First-principles data

Within r²SCAN, Sr12Ni2Sn5 (P-6) is found to have a magnetic moment of 0.0 μB/atom. Mo3Sb7 (molybdenum antimonide) (Im-3m, No. 229) was studied in r²SCAN, where its magnetic moment equals 0.0 μB/atom. Ba2MgCd3Sb4 (P3m1, No. 156) was studied in PBE, where its magnetic moment equals 0.0 μB/atom. Within HSE06+D3, AlSeBr (Pnnm, No. 58) is found to have a magnetic moment of 0.0 μB/atom.